Simulation summary

Calculations on the 121Sb Mössbauer spectrum of Pd12Ag3Sb [P4/mmm] with r2SCAN meta-GGA yield an isomer shift against InSb (Sb) of 0.81 mm/s, a quadrupole coupling (Sb) of 1.56 mm/s, a field gradient Vzz (Sb) of -3.55 ×10²¹ V/m² and a field gradient's asymmetry (Sb) of 0.00.
With r2SCAN+rVV10, we obtain for the 121Sb Mössbauer spectrum of Sn4BiSbTe2 [P2/m] an isomer shift against InSb (Sb) of -0.77 mm/s, a quadrupole coupling (Sb) of -1.31 mm/s, a field gradient Vzz (Sb) of 2.99 ×10²¹ V/m² and a field gradient's asymmetry (Sb) of 0.46.
With r2SCAN meta-GGA, we obtain for the 121Sb Mössbauer spectrum of Ni2FeSbO6 [R3] an isomer shift against InSb (Sb) of 7.21 mm/s, a quadrupole coupling (Sb) of -0.95 mm/s, a field gradient Vzz (Sb) of 2.17 ×10²¹ V/m² and a field gradient's asymmetry (Sb) of 0.00.
With r2SCAN+rVV10, we obtain for the 121Sb Mössbauer spectrum of Cs2SnSb2 [Ibam] an isomer shift against InSb (Sb) of -0.26 mm/s, a quadrupole coupling (Sb) of 15.79 mm/s, a field gradient Vzz (Sb) of -36.0 ×10²¹ V/m² and a field gradient's asymmetry (Sb) of 0.58.
Calculations on the 121Sb Mössbauer spectrum of RbCaSbS4 [P21/m] with r2SCAN+rVV10 yield an isomer shift against InSb (Sb) of 3.01 mm/s, a quadrupole coupling (Sb) of 0.93 mm/s, a field gradient Vzz (Sb) of 2.12 ×10²¹ V/m² and a field gradient's asymmetry (Sb) of 0.98.
With r2SCAN meta-GGA, we obtain for the 121Sb Mössbauer spectrum of LaRh2GaSb [P4/nmm] an isomer shift against InSb (Sb) of 2.06 mm/s, a quadrupole coupling (Sb) of 1.65 mm/s, a field gradient Vzz (Sb) of -3.77 ×10²¹ V/m² and a field gradient's asymmetry (Sb) of 0.00.
With r2SCAN+rVV10, we obtain for the 121Sb Mössbauer spectrum of SrYb2SbBr3 [P4/mmm] an isomer shift against InSb (Sb) of 1.80 mm/s, a quadrupole coupling (Sb) of 1.70 mm/s, a field gradient Vzz (Sb) of -3.89 ×10²¹ V/m² and a field gradient's asymmetry (Sb) of 0.00.
With r2SCAN+rVV10, we obtain for the 121Sb Mössbauer spectrum of Tl3DySb2S6 [C2/m] an isomer shift against InSb (Sb) of -8.53 mm/s, a quadrupole coupling (Sb) of 0.35 mm/s, a field gradient Vzz (Sb) of -0.80 ×10²¹ V/m² and a field gradient's asymmetry (Sb) of 0.10.
Calculations on the 121Sb Mössbauer spectrum of CePtSb [F-43m] with r2SCAN+rVV10 yield an isomer shift against InSb (Sb) of 0.84 mm/s and a quadrupole coupling (Sb) of 0.00 mm/s.
Calculations on the 121Sb Mössbauer spectrum of K2CuSbCl6 [P1] with r2SCAN+rVV10 yield an isomer shift against InSb (Sb) of -9.66 mm/s, a quadrupole coupling (Sb) of 2.61 mm/s, a field gradient Vzz (Sb) of -5.95 ×10²¹ V/m² and a field gradient's asymmetry (Sb) of 0.48.
Calculations on the 121Sb Mössbauer spectrum of Ba6Sb2AsTe [P21/c] with r2SCAN+rVV10 yield an isomer shift against InSb (Sb) of 0.88 mm/s, a quadrupole coupling (Sb) of -2.91 mm/s, a field gradient Vzz (Sb) of 6.63 ×10²¹ V/m² and a field gradient's asymmetry (Sb) of 0.94.
With r2SCAN+rVV10, we obtain for the 121Sb Mössbauer spectrum of La3SbPO [P21/m] an isomer shift against InSb (Sb) of 1.19 mm/s, a quadrupole coupling (Sb) of -2.85 mm/s, a field gradient Vzz (Sb) of 6.50 ×10²¹ V/m² and a field gradient's asymmetry (Sb) of 0.06.
Calculations on the 121Sb Mössbauer spectrum of antimony trioxide (Sb2O3) [Fd-3m] with r2SCAN+rVV10 yield an isomer shift against InSb (Sb) of -3.28 mm/s, a quadrupole coupling (Sb) of 16.99 mm/s, a field gradient Vzz (Sb) of -38.8 ×10²¹ V/m² and a field gradient's asymmetry (Sb) of 0.00.
With r2SCAN+rVV10, we obtain for the 121Sb Mössbauer spectrum of Ca2SbSe [C2/m] an isomer shift against InSb (Sb) of -0.12 mm/s, a quadrupole coupling (Sb) of 13.63 mm/s, a field gradient Vzz (Sb) of -31.1 ×10²¹ V/m² and a field gradient's asymmetry (Sb) of 0.64.
With r2SCAN meta-GGA, we obtain for the 121Sb Mössbauer spectrum of RhPd14Sb [Amm2] an isomer shift against InSb (Sb) of 1.71 mm/s, a quadrupole coupling (Sb) of 1.25 mm/s, a field gradient Vzz (Sb) of 2.85 ×10²¹ V/m² and a field gradient's asymmetry (Sb) of 0.97.
With r2SCAN+rVV10, we obtain for the 121Sb Mössbauer spectrum of Rb2LiTiSb2 [Ibam] an isomer shift against InSb (Sb) of 1.23 mm/s, a quadrupole coupling (Sb) of -4.19 mm/s, a field gradient Vzz (Sb) of 9.56 ×10²¹ V/m² and a field gradient's asymmetry (Sb) of 0.44.
With r2SCAN meta-GGA, we obtain for the 121Sb Mössbauer spectrum of ZrNb2Sb [Cmcm] an isomer shift against InSb (Sb) of 2.31 mm/s, a quadrupole coupling (Sb) of 0.58 mm/s, a field gradient Vzz (Sb) of -1.32 ×10²¹ V/m² and a field gradient's asymmetry (Sb) of 0.89.
Calculations on the 121Sb Mössbauer spectrum of Sr2ScSbO6 [C2/m] with r2SCAN meta-GGA yield an isomer shift against InSb (Sb) of 8.66 mm/s, a quadrupole coupling (Sb) of -0.25 mm/s, a field gradient Vzz (Sb) of 0.57 ×10²¹ V/m² and a field gradient's asymmetry (Sb) of 0.59.
Calculations on the 121Sb Mössbauer spectrum of CaYbSbI [R3m] with r2SCAN+rVV10 yield an isomer shift against InSb (Sb) of 1.72 mm/s, a quadrupole coupling (Sb) of -2.14 mm/s, a field gradient Vzz (Sb) of 4.87 ×10²¹ V/m² and a field gradient's asymmetry (Sb) of 0.00.
Calculations on the 121Sb Mössbauer spectrum of Mg2Pd4BiSb [R-3m] with r2SCAN meta-GGA yield an isomer shift against InSb (Sb) of 1.19 mm/s, a quadrupole coupling (Sb) of 0.84 mm/s, a field gradient Vzz (Sb) of -1.91 ×10²¹ V/m² and a field gradient's asymmetry (Sb) of 0.00.
Calculations on the 121Sb Mössbauer spectrum of CdSb2 [I4122] with r2SCAN+rVV10 yield an isomer shift against InSb (Sb) of -1.07 mm/s, a quadrupole coupling (Sb) of 8.44 mm/s, a field gradient Vzz (Sb) of -19.2 ×10²¹ V/m² and a field gradient's asymmetry (Sb) of 0.86.
With r2SCAN+rVV10, we obtain for the 121Sb Mössbauer spectrum of NaGe3SbTe5 [R3m] an isomer shift against InSb (Sb) of -6.68 mm/s, a quadrupole coupling (Sb) of -1.43 mm/s, a field gradient Vzz (Sb) of 3.26 ×10²¹ V/m² and a field gradient's asymmetry (Sb) of 0.00.
With r2SCAN+rVV10, we obtain for the 121Sb Mössbauer spectrum of La7SbSe5 [Cmcm] an isomer shift against InSb (Sb) of 1.25 mm/s, a quadrupole coupling (Sb) of 4.04 mm/s, a field gradient Vzz (Sb) of -9.22 ×10²¹ V/m² and a field gradient's asymmetry (Sb) of 0.89.
With r2SCAN+rVV10, we obtain for the 121Sb Mössbauer spectrum of Ca3AuSb [P21/m] an isomer shift against InSb (Sb) of 1.16 mm/s, a quadrupole coupling (Sb) of 3.89 mm/s, a field gradient Vzz (Sb) of -8.88 ×10²¹ V/m² and a field gradient's asymmetry (Sb) of 0.76.